First-principles data

Task: estimate the DD-PBE0 on HSE06 geometries result for Ag on Zn's site next to interstitial Li in wurtzite ZnO (P63mc) (charge +1, spin 1/2, about Cs symmetry, nucleus: O with 4 Zn at 1.94 to 1.98 Å, 4.55 Å from the atom with the most spin).
Answer: isotropic ¹⁷O HFCC -1.81 MHz, anisotropic ¹⁷O hyperfine coupling constant b (A∥ = a + 2b) -1.93 MHz, quadrupolar coupling constant χ of oxygen-17 0.21 MHz and spin density integrated over the atom's Voronoi cell 0.010 electrons

Task: estimate the r2SCAN on HSE06 geometries result for Y on Ge's site next to Y on Ge's site in α-quartz GeO2 (P3121) (charge -1, spin 1/2, about C1 symmetry, nucleus: O with 2 Ge at 1.73 to 1.80 Å, 2.53 Å from the atom with the most spin) (remark: this charge is never the stable one; in a test radical the isotropic part was over 25% off the all-electron value).
Answer: isotropic ¹⁷O HFCC 2.00 MHz and anisotropic ¹⁷O hyperfine coupling constant b (A∥ = a + 2b) -10.3 MHz

Task: estimate the DD-PBE0 on HSE06 geometries result for the Si_{Y}–H_{i} complex in cubic yttria (charge +1, spin 1/2, on the Y site with 6 O at a mean 2.28 Å, about C1 symmetry, nucleus: O with 1 Si at 1.67 Å and 3 Y at 2.36 to 2.54 Å, 1.67 Å from the atom with the most spin) (remark: this charge is never the stable one).
Answer: isotropic ¹⁷O HFCC -53.3 MHz, anisotropic ¹⁷O hyperfine coupling constant b (A∥ = a + 2b) -10.4 MHz, quadrupolar coupling constant χ of oxygen-17 -3.08 MHz and spin density integrated over the atom's Voronoi cell 0.065 electrons

Task: estimate the DD-PBE0 on HSE06 geometries result for the F_{O}–N_{O} complex in tetragonal rutile tin dioxide (charge +1, spin 1/2, about C2v symmetry, nucleus: O with 3 Sn at 2.05 to 2.09 Å, 2.9 Å from the atom with the most spin, mean of 4 alike).
Answer: isotropic ¹⁷O HFCC -2.23 MHz, anisotropic ¹⁷O hyperfine coupling constant b (A∥ = a + 2b) -2.80 MHz, quadrupolar coupling constant χ of oxygen-17 6.58 MHz and spin density integrated over the atom's Voronoi cell 0.013 electrons

Task: estimate the PBEsol on HSE06 geometries result for Y on Al's site next to interstitial O in alpha-Al2O3 (R-3c) (charge +1, spin 1/2, about C1 symmetry, nucleus: O with 3 Al at 1.85 to 1.98 Å and 1 Y at 2.31 Å, 3.34 Å from the atom with the most spin).
Answer: isotropic ¹⁷O HFCC -11.6 MHz, anisotropic ¹⁷O hyperfine coupling constant b (A∥ = a + 2b) -11.6 MHz, quadrupolar coupling constant χ of oxygen-17 2.21 MHz and spin density integrated over the atom's Voronoi cell 0.071 electrons

Task: estimate the PBEsol on HSE06 geometries result for the Zr_{Si}–Cu_{i} complex in low quartz (silica) (charge +2, spin 1/2, about C1 symmetry, nucleus: O with 2 Si at 1.62 to 1.65 Å, 2.62 Å from the atom with the most spin).
Answer: isotropic ¹⁷O HFCC -11.9 MHz, anisotropic ¹⁷O hyperfine coupling constant b (A∥ = a + 2b) -4.03 MHz, quadrupolar coupling constant χ of oxygen-17 -4.63 MHz and spin density integrated over the atom's Voronoi cell 0.023 electrons

Task: estimate the DD-PBE0 on HSE06 geometries result for the point defect Co_{Ti} in tetragonal STO (charge +1, spin 1, about C1 symmetry, nucleus: O with 1 Co at 1.75 Å, 1 Ti at 2.27 Å and 4 Sr at 2.66 to 2.83 Å, 1.75 Å from the atom with the most spin) (remark: a lower, rearranged state exists; some of the distortion may be the host's own).
Answer: isotropic ¹⁷O HFCC -12.1 MHz, anisotropic ¹⁷O hyperfine coupling constant b (A∥ = a + 2b) 15.0 MHz, quadrupolar coupling constant χ of oxygen-17 -4.71 MHz and spin density integrated over the atom's Voronoi cell 0.320 electrons

Task: estimate the HSE result for the F_{O}–Sc_{Hf} complex in monoclinic hafnia (charge +1, spin 1/2, on the O site with 3 Hf at a mean 2.08 Å, about C1 symmetry, nucleus: O with 3 Hf at 2.04 to 2.15 Å, 2.71 Å from the atom with the most spin).
Answer: isotropic ¹⁷O HFCC -8.30 MHz, anisotropic ¹⁷O hyperfine coupling constant b (A∥ = a + 2b) -9.10 MHz, quadrupolar coupling constant χ of oxygen-17 0.84 MHz, quadrupole asymmetry parameter 0.74, spin density integrated over the atom's Voronoi cell 0.052 electrons and local s-channel spin population (PAW-sphere projection) 0.001 electrons

Task: estimate the r2SCAN on HSE06 geometries result for the La_{Zr}–Ti_{Hf} complex in HfZrO4 (HZO) (#7) (polar orthorhombic phase, Hf and Zr in alternate (001) planes, charge -2, spin 1/2, about C1 symmetry, nucleus: O with 1 Hf at 2.08 Å, 2 Zr at 2.08 to 2.19 Å and 1 Ti at 2.48 Å, 2.48 Å from the atom with the most spin) (remark: in a test radical the isotropic part was over 25% off the all-electron value).
Answer: isotropic ¹⁷O HFCC -3.67 MHz and anisotropic ¹⁷O hyperfine coupling constant b (A∥ = a + 2b) -0.94 MHz

Task: estimate the r2SCAN on HSE06 geometries result for the point defect Sc_{Si} in Si2N2O (disilicon dinitride oxide) (#36) (charge 0, spin 1/2, about C1 symmetry, nucleus: O with 2 Si at 1.62 to 1.64 Å, 2.7 Å from the atom with the most spin) (remark: in a test radical the isotropic part was over 25% off the all-electron value).
Answer: isotropic ¹⁷O HFCC -5.73 MHz and anisotropic ¹⁷O hyperfine coupling constant b (A∥ = a + 2b) -5.90 MHz

Q: What does DD-PBE0 on HSE06 geometries give for the O_{i}–O_{i} complex in hexagonal lanthana (charge -1, spin 1/2, about C1 symmetry, nucleus: O with 1 O at 1.44 Å and 4 La at 2.47 to 3.11 Å, part of the defect, 4.31 Å from the atom with the most spin) (remark: this charge is never the stable one)?
A: The isotropic ¹⁷O HFCC is -0.25 MHz, the anisotropic ¹⁷O hyperfine coupling constant b (A∥ = a + 2b) is 0.18 MHz, the quadrupolar coupling constant χ of oxygen-17 is -17.8 MHz and the spin density integrated over the atom's Voronoi cell is 0.001 electrons.

Task: estimate the DD-PBE0 on HSE06 geometries result for the N_{P}–O_{P} complex in zinc-blende indium phosphide (charge 0, spin 1/2, about Cs symmetry, nucleus: O with 3 In at 2.19 to 2.20 Å, part of the defect, 3.15 Å from the atom with the most spin).
Answer: isotropic ¹⁷O HFCC -99.3 MHz, anisotropic ¹⁷O hyperfine coupling constant b (A∥ = a + 2b) -5.12 MHz, quadrupolar coupling constant χ of oxygen-17 5.53 MHz and spin density integrated over the atom's Voronoi cell 0.075 electrons

Q: What does HSE give for the Ga_{Zr}–Si_{Zr} complex in baddeleyite (zirconium dioxide) (charge 0, spin 1/2, about C1 symmetry, nucleus: O with 1 O at 2.13 Å and 3 Zr at 2.16 to 2.22 Å, with the most spin) (remark: a lower, rearranged state exists)?
A: The isotropic ¹⁷O HFCC is -84.2 MHz, the anisotropic ¹⁷O hyperfine coupling constant b (A∥ = a + 2b) is -92.0 MHz, the quadrupolar coupling constant χ of oxygen-17 is -8.25 MHz, the quadrupole asymmetry parameter is 0.10, the spin density integrated over the atom's Voronoi cell is 0.572 electrons and the local s-channel spin population (PAW-sphere projection) is 0.014 electrons.

Q: What does r2SCAN on HSE06 geometries give for Fe on Ga's site next to Zn on Ga's site in beta-Ga2O3 (C2/m) (charge +1, spin 3/2, on the Ga site with 4 O at a mean 1.84 Å and the Ga site with 6 O at a mean 2.00 Å, about C1 symmetry, nucleus: O with 1 Fe at 1.90 Å and 3 Ga at 1.92 to 2.17 Å, 1.9 Å from the atom with the most spin) (remark: the ground state is unsure; in a test radical the isotropic part was over 25% off the all-electron value)?
A: The isotropic ¹⁷O HFCC is -1.73 MHz and the anisotropic ¹⁷O hyperfine coupling constant b (A∥ = a + 2b) is 2.99 MHz.

Q: What does PBEsol on HSE06 geometries give for the point defect La_{Hf} in zircon-type hafnium silicate (charge +1, spin 1, about C1 symmetry, nucleus: O with 1 Si at 1.65 Å and 1 Hf at 2.09 Å, with the most spin, mean of 2 alike) (remark: the defect's images may have set the spin's place)?
A: The isotropic ¹⁷O HFCC is -15.6 MHz, the anisotropic ¹⁷O hyperfine coupling constant b (A∥ = a + 2b) is -34.0 MHz, the quadrupolar coupling constant χ of oxygen-17 is -6.19 MHz and the spin density integrated over the atom's Voronoi cell is 0.426 electrons.

Q: What does HSE give for the point defect Ga_{Mg} in periclase (magnesium oxide) (charge 0, spin 1/2, about Oh symmetry, nucleus: O with 5 Mg at 2.06 to 2.11 Å and 1 Ga at 2.19 Å, 2.19 Å from the atom with the most spin, mean of 6 alike) (remark: this charge is never the stable one)?
A: The isotropic ¹⁷O HFCC is -123 MHz, the anisotropic ¹⁷O hyperfine coupling constant b (A∥ = a + 2b) is -10.8 MHz, the quadrupolar coupling constant χ of oxygen-17 is -1.13 MHz, the quadrupole asymmetry parameter is 0.00, the spin density integrated over the atom's Voronoi cell is 0.076 electrons and the local s-channel spin population (PAW-sphere projection) is 0.013 electrons.

Q: What does PBEsol on HSE06 geometries give for the point defect Al_{Si} in zircon (ZrSiO4) (charge +1, spin 1, about C2 symmetry, nucleus: O with 1 Si at 1.63 Å and 2 Zr at 2.12 to 2.34 Å, 2.79 Å from the atom with the most spin, mean of 2 alike) (remark: a lower, rearranged state exists; not a gapped ground state in this method)?
A: The isotropic ¹⁷O HFCC is -1.29 MHz, the anisotropic ¹⁷O hyperfine coupling constant b (A∥ = a + 2b) is -2.16 MHz, the quadrupolar coupling constant χ of oxygen-17 is 2.28 MHz and the spin density integrated over the atom's Voronoi cell is 0.037 electrons.

Task: estimate the PBEsol on HSE06 geometries result for the B_{Ga}–O_{As} complex in cubic gallium arsenide (charge 0, spin 1/2, about C3v symmetry, nucleus: O with 3 Ga at 1.99 Å, part of the defect, 3.58 Å from the atom with the most spin) (remark: this charge is never the stable one).
Answer: isotropic ¹⁷O HFCC -69.5 MHz, anisotropic ¹⁷O hyperfine coupling constant b (A∥ = a + 2b) -0.76 MHz, quadrupolar coupling constant χ of oxygen-17 7.16 MHz and spin density integrated over the atom's Voronoi cell 0.034 electrons

Task: estimate the DD-PBE0 on HSE06 geometries result for Ir on In's site in bixbyite In2O3 (Ia-3) (charge +2, spin 1, on the In site with 6 O at a mean 2.18 Å, about Ci symmetry, nucleus: O with 1 Ir at 2.01 Å and 3 In at 2.23 to 2.28 Å, 2.01 Å from the atom with the most spin, mean of 2 alike).
Answer: isotropic ¹⁷O HFCC -1.18 MHz, anisotropic ¹⁷O hyperfine coupling constant b (A∥ = a + 2b) -3.55 MHz, quadrupolar coupling constant χ of oxygen-17 -5.17 MHz and spin density integrated over the atom's Voronoi cell 0.034 electrons

Task: estimate the DD-PBE0 on HSE06 geometries result for the W_{In}–F_{i} complex in InGaZnO4 (IGZO) (#10) (Ga and Zn ordered in rows, charge +1, spin 1/2, on the In site with 6 O at a mean 2.19 Å, about Cs symmetry, nucleus: O with 1 W at 2.02 Å, 1 Zn at 2.08 Å and 2 In at 2.23 to 2.24 Å, 2.02 Å from the atom with the most spin, mean of 2 alike) (remark: sensitive to the k-mesh).
Answer: isotropic ¹⁷O HFCC -4.89 MHz, anisotropic ¹⁷O hyperfine coupling constant b (A∥ = a + 2b) -5.35 MHz, quadrupolar coupling constant χ of oxygen-17 1.57 MHz and spin density integrated over the atom's Voronoi cell 0.049 electrons

Q: What does HSE give for O on C's site next to a vacancy of C in C (Fd-3m) (charge +1, spin 1/2, about Cs symmetry, nucleus: O with 3 C at 1.54 Å, part of the defect, 2.75 Å from the atom with the most spin) (remark: may be spin-contaminated)?
A: The isotropic ¹⁷O HFCC is -1.19 MHz, the anisotropic ¹⁷O hyperfine coupling constant b (A∥ = a + 2b) is -1.57 MHz, the quadrupolar coupling constant χ of oxygen-17 is 12.6 MHz, the quadrupole asymmetry parameter is 0.00, the spin density integrated over the atom's Voronoi cell is 0.009 electrons and the integrated p spin density inside the atomic PAW sphere is 0.003 electrons.

Task: estimate the PBEsol on HSE06 geometries result for vanadium (V, which isn't a vacancy) on Ti's site in rutile TiO2 (P42/mnm) (charge -1, spin 1, about D2h symmetry, nucleus: O with 2 Ti at 1.91 to 1.93 Å and 1 V at 2.00 Å, 2.0 Å from the atom with the most spin, mean of 2 alike).
Answer: isotropic ¹⁷O HFCC 3.01 MHz, anisotropic ¹⁷O hyperfine coupling constant b (A∥ = a + 2b) 1.19 MHz, quadrupolar coupling constant χ of oxygen-17 -1.48 MHz and spin density integrated over the atom's Voronoi cell 0.003 electrons